DFT results

[DFT-PBEsol] Al3 B1 Ga2 In6 Sb12 in P1, #1: average bond length from B to its 4 closest atoms = 2.369 Å
[DFT-PBEsol] Al1 B1 Ga2 N8 Zn6 in P1, #1: average bond length from B to its 4 closest atoms = 1.625 Å